{"formula": "layered hexagonal (held flat) AlN with Li on 8.33% of the cation sites and Ta on 8.33% of the cation sites", "case": "stress-free, one quasi-random Al40Li4Ta4N48 cell", "xc": "r²SCAN", "remark": "not checked against measurements", "cell length a [Å]": 3.326, "c lattice parameter [Å]": 4.223}
{"formula": "intermediate in the aqueous cleavage of the Si-C bond of Si(OH)3-CH2F (a cluster model of a low-k film, as made or after a plasma) by HF", "case": "3 further explicit waters, etchant at 1 mol/L, associative path; at this point: adduct", "xc": "ωB97M-V/SMD//B3LYP-D4", "Si(central)–C(leaving) Wiberg index": 0.72, "IAO net charge q(Si) of the central atom [e]": 1.82, "IAO charge q(C) of the leaving atom [e]": -0.38, "Wiberg bond index (WBI) for the new Si-F bond": 0.46}
{"formula": "intermediate of the gas-phase ligand exchange Rh(hfac)(CO)2 + AlH(CH3)2 → RhH(CO)2 + Al(hfac)(CH3)2", "case": "singlet, with both the old and the new bonds; hfac: hexafluoroacetylacetonate", "xc": "ωB97X-D3(BJ)", "d(Rh–O) for the bond broken by the reaction [Å]": 2.09, "MBO of the Rh–O bond that breaks in the reaction": 0.27, "d(Al–H) for the bond broken by the reaction [Å]": 1.88, "MBO of the Al–H bond that breaks in the reaction": 0.27, "Rh–H separation for the bond created by the reaction [Å]": 1.63, "Mayer bond order of the new Rh–H bond made by the reaction": 0.64}
{"formula": "aqueous conversion of [Sc(NH2O)(H2O)5]²⁺ (distorted pentagonal bipyramidal, singlet, ligand bound by 1 O on N and 1 amine N) to [Sc(NH2O)(H2O)6]²⁺ (dodecahedral, singlet, ligand bound by 1 O on N and 1 amine N)", "case": "balanced by liquid water; ligand, in any protonation state: hydroxylamine", "xc": "ωB97M-V/SMD//B3LYP-D4 with no outer waters", "remark": "not checked against measurements", "standard-state Gibbs free energy change (25 °C) [kJ/mol]": 10.7}